Simulation summary

crystal, functional, Mo-H bond length within the adsorbate [Å]
Mo(cyclo[C(CHCH3)CHCHCHCHCH]) adsorbed on Mo(110), rev-vdW-DF2, 2.12
MoHCp2 adsorbed on Mo/Si-terminated tetragonal MoSi2(110), rev-vdW-DF2, 1.82